Computed values

the gas-phase reaction OsO → Os + O was studied in PBE0-D3(BJ) (remark: spin-orbit coupling is treated only roughly; a ground state's spin is unsure), where its Os-O internuclear distance to the outgoing ligand in the undissociated reactant equals 1.702 Å, its total bond order to the leaving ligand (Wiberg-Mayer analysis) equals 1.91, its relaxed bond force constant k<sub>relaxed</sub> for the bond that dissociates equals 839 N/m, its net Bader charge on the leaving group in the reactant equals -0.76 e and its electronic bond dissociation energy without fragment relaxation equals 498 kJ/mol.
Within PBE0-D3(BJ), the gas-phase reaction OsO4 → OsO3 + O is found to have an Os-O internuclear distance to the outgoing ligand in the undissociated reactant of 1.686 Å, a total bond order to the leaving ligand (Wiberg-Mayer analysis) of 1.41, a relaxed bond force constant k<sub>relaxed</sub> for the bond that dissociates of 929 N/m, a net Bader charge on the leaving group in the reactant of -0.72 e and an electronic bond dissociation energy without fragment relaxation of 530 kJ/mol.